| crystal | case | functional | remark | thermochemical threshold energy at 0 K [eV] |
|---|---|---|---|---|
| the gas-phase dissociative electron attachment e⁻ + TaCl4(OSiMe3) → TaCl4⁻ + OSiMe3 | - | PBE0-D3(BJ)//ωB97X-D3(BJ) | not checked against measurements; a ground state's spin is unsure | 3.03 |
| dissociative attachment process e + WH2F3 → H + WHF3⁻ in the gas phase | - | ωB97M-V//ωB97X-D3(BJ) | not checked against measurements; a ground state's spin is unsure | 0.63 |
| the gas-phase dissociative ionization e⁻ + Ga(iPr)2 → Ga(iPr)⁺ + iPr + 2 e⁻ | - | CCSD(T)//ωB97X-D3(BJ) | not checked against measurements | 8.27 |
| gas-phase dissociative ionization e⁻ + GeF4(PMe3) → GeF3(PMe3)⁺ (as loosely held pieces) + F + 2 e⁻ | - | PBE0-D3(BJ)//ωB97X-D3(BJ) | not checked against measurements | 10.38 |
| gas-phase dissociative electron attachment e⁻ + SnMe3Br → SnMe3 + Br⁻ | - | r2SCAN-D4//ωB97X-D3(BJ) | not checked against measurements | 0.36 |
| gas-phase dissociative electron attachment e⁻ + GeH2(NHMe2) → GeH(NHMe2) + H⁻ | - | ωB97M-V//ωB97X-D3(BJ) | not checked against measurements | 2.27 |
| electron-induced cleavage of a free Mo(CO)2(N2) molecule into neutral Mo(CO)2, the N2⁺ fragment ion and 2 outgoing electrons | - | B2GP-PLYP-D3(BJ)//ωB97X-D3(BJ) | not checked against measurements; a ground state's spin is unsure | 17.03 |
| the gas-phase dissociative ionization e⁻ + BCl(NH2)2 → BCl(NH2)⁺ + NH2 + 2 e⁻ | - | B2GP-PLYP-D3(BJ)//ωB97X-D3(BJ) | not checked against measurements | 12.25 |
| dissociative electron ionisation of an isolated CF3OCF=CF2 molecule into CF3OCCF2⁺, atomic fluorine and 2 outgoing electrons | parent molecule: perfluoro(methyl vinyl ether) | r2SCAN-D4//ωB97X-D3(BJ) | - | 14.00 |
| the gas-phase dissociative ionization e⁻ + IrCp(cod) → Ir(cod)⁺ + Cp + 2 e⁻ | cod: 1,5-cyclooctadiene | r2SCAN-D4//ωB97X-D3(BJ) | not checked against measurements | 10.58 |
| the gas-phase dissociative electron attachment e⁻ + CF3OCH3 → CF3O + CH3⁻ | parent molecule: methyl trifluoromethyl ether | B2GP-PLYP-D3(BJ)//ωB97X-D3(BJ) | not checked against measurements | 4.09 |
| gas-phase reaction e + IrF6 → IrF5 + F⁺ + 2e | - | ωB97M-V//ωB97X-D3(BJ) | not checked against measurements; includes a large, rough spin-orbit shift | 20.28 |